Calculations on a (100)-oriented surface of epsilon-Ti2N in #136 (12.4 Å slab) with DFT-PBE yield a vacuum work function of 3.30 eV. Calculations on the (110) surface of PtNiGeSi in P4mm (9.4 Å film) with DFT (LDA) yield a vacuum work function of 4.87 eV. Calculations on the (010) surface of FeNiB2 in Pmc21 (3.9 Å film) with DFT (LDA) (remark: doubtful) yield a vacuum work function of 5.50 eV. Calculations on a (110)-oriented surface of marcasite FeTe2 in #58 (11.9 Å slab) with DFT-PBEsol (remark: doubtful) yield a vacuum work function of 4.77 eV. Calculations on a (100)-oriented surface of PbAl in #12 (21.1 Å slab) with DFT-PBEsol yield a vacuum work function of 3.94 eV. Calculations on a (001)-oriented surface of Ni3Fe2 in #71 (19.0 Å slab) with DFT-PBE yield a vacuum work function of 4.44 eV. Calculations on a 2D form of HfSeTe in #156 (2 monolayers) with DFT-PBE (remark: doubtful) yield a vacuum work function of 4.32 eV. With DFT-PBE, we obtain for a (110)-oriented surface of Zn2CuAg in #123 (8.5 Å slab) a vacuum work function of 4.56 eV. With DFT-PBEsol, we obtain for a tin dopant on a bismuth site (site 2 of 4) in a sheet of ordered Bi2S0.5Se2.5 (on 1 of 8 sublattice sites) (remark: doubtful) a vacuum work function of 5.23 eV. Calculations on a (001)-oriented surface of PdNbSi in #62 (7.4 Å slab) with DFT-PBEsol yield a vacuum work function of 4.35 eV. Calculations on a (010)-cut slab of Pd3P (thickness ≈ 7 Å) with r2SCAN+SOC yield a vacuum work function of 4.65 eV. Calculations on the (11-20) surface of WAlN2 in P3m1 (4.5 Å film) with DFT-PBE yield a vacuum work function of 3.27 eV. With DFT-PBEsol, we obtain for the (110) surface of MgLiSn in F-43m (4.5 Å film) a vacuum work function of 3.42 eV. With DFT-PBEsol, we obtain for a (110)-cut slab of ordered Sc0.5In0.5N (~9 Å thick ({100} of the parent cubic lattice), outermost Sc replaced by Ga) (remark: doubtful) a vacuum work function of 4.61 eV. Calculations on a 2D form of WTaS3Se with DFT-PBEsol (remark: doubtful) yield a vacuum work function of 5.65 eV. With DFT (LDA), we obtain for a (001)-oriented surface of Cu6Ag in #12 (11.5 Å slab) a vacuum work function of 4.45 eV. Calculations on a (111)-oriented surface of AcH2 in #225 (16.9 Å slab) with DFT-PBEsol yield a vacuum work function of 2.45 eV. With RPBE, we obtain for a (100)-oriented surface of NiPdGe2 in #31 (3.6 Å slab) a vacuum work function of 4.72 eV. Calculations on a (001)-oriented surface of ScGe in #63 (16.8 Å slab) with DFT (LDA) yield a vacuum work function of 3.66 eV. Calculations on the (10-10) surface of TiMoN2 in P-3m1 (9.9 Å film) with vdW-DF-cx yield a vacuum work function of 4.09 eV. With DFT-PBEsol, we obtain for a (010)-oriented surface of ordered Zr0.5Ti0.5N in #12 (9.3 Å slab) a vacuum work function of 2.77 eV. Calculations on a (100)-oriented surface of PtCoGeSi in #4 (14.4 Å slab) with optB86b-vdW yield a vacuum work function of 4.86 eV. With DFT-PBE, we obtain for a (111)-oriented surface of In2Au in #225 (11.6 Å slab) a vacuum work function of 3.96 eV. Calculations on a (110)-oriented surface of NbTiSi4 in #22 (8.3 Å slab) with DFT-PBEsol yield a vacuum work function of 4.26 eV.